DFT results

Ga$_4$Al$_2$N$_5$Sb (space group No. 156); r2SCAN+rVV10 (remark: doubtful: it includes the strain energy of another functional's geometry); formation energy from the elements -0.66 eV atom⁻¹
Mg$_2$SiGeBi$_4$ (space group No. 82); DFT (PBEsol); formation energy from the elements 0.14 eV atom⁻¹